Simulation summary

According to DFT (PBEsol), H at the Σ7 (21-30)[0001] symmetric tilt grain boundary in hcp Ru (one solute atom per 0.61 nm²) (remark: only its sign in r2SCAN was checked against measurements; the host has moments that may be an artifact) has a Rice-Wang ΔW_sep per solute, most favorable free-surface site on either side of the fracture (< 0 embrittling) of -0.53 eV.
According to RPBE//r2SCAN+rVV10, the etch step *W + *F → WF(g) (the W is an adatom, and takes F from the terrace) on W(110) bearing 0.9 terrace F per nm² (1.13 nm² cell) (remark: not checked against measurements; a structure isn't fully relaxed) has a ΔE_rxn before desorption of the products of 0.02 eV.
According to PBEsol on r2SCAN geometries, dissolved Ga in TiSi2 [Fddd] (rich limits set by the pure elements or spontaneous vacancies, ignoring other compounds) (remark: the same calculation in r2SCAN missed its lab check) has an equilibrium Ea for Si-vacancy-assisted diffusion from the ground-state site, Ti-rich of 2.52 eV and an equilibrium Ea for Si-vacancy-assisted diffusion from the ground-state site, Si-rich of 3.52 eV.
According to ωB97X-D3(BJ), gaseous IrCl3(OH)⁻ (triplet, anion of: trichloro(hydroxo)iridium) has a zero-point energy of 0.486 eV, a lowest vibrational frequency in the harmonic approximation of 51 cm-1 and an ω_max (harmonic) of 3798 cm-1.
At the DFT-LDA level, Ruddlesden-Popper Ca3Sn2O7 (stress-free) (remark: not checked against measurements) shows an energy relative to 2 perovskite CaSnO3 + 1 rock-salt CaO of 149.7 meV per formula unit.
At the B2GP-PLYP-D3(BJ)//ωB97X-D3(BJ) level, the gas-phase dissociative electron attachment e⁻ + GeMe3Br → GeMe3⁻ + Br (remark: not checked against measurements) shows a thermodynamic energy threshold E_thr at 0 K of 2.73 eV.
At the transition-state theory on r2SCAN+rVV10 level, the reaction Si-N + HF → Si-F + H-N of one molecule with one Si-N bond in Si36N22C28H54 model of a-SiCN:H at 39 at% H (at one 1.77 Å bond picked for a low transition state, with the attacked Si bonded to 1 H and 3 N, and the leaving N to 1 H and 2 Si at angles of 114° and 126° to the bond) (remark: not checked against measurements; the glass is a bond-switching model; the highest of 2 saddles; no tunnelling or back reaction) shows a log10 of the frequency factor in s⁻¹ at 25 °C, zero-point term included of 11.6, a log₁₀ k (k in s⁻¹, from the reactant complex, 400 °C) of 9.0, a log₁₀ of the pseudo-first-order rate constant per bond in s⁻¹, in equilibrium with gas at 1 bar and 400 °C of 7.4, a log10 of the frequency factor in s⁻¹ at 400 °C, zero-point term included of 12.1, a log₁₀ k (k in s⁻¹, from the reactant complex, 900 °C) of 10.5 and a log₁₀ of the pseudo-first-order rate constant per bond in s⁻¹, in equilibrium with gas at 1 bar and 900 °C of 6.6.
According to B3LYP-D4/C-PCM, the second intermediate in the aqueous cleavage of the Si-O bond of SiF3-OSi(NH2)3 (a cluster model of silicon oxynitride) by HF with H3O⁺ (3 further explicit waters, etchant at 1 mol/L, its parts already together, associative path; at this point: adduct) has an interatomic distance r(Si-O) for the bond to the departing group of 1.753 angstrom.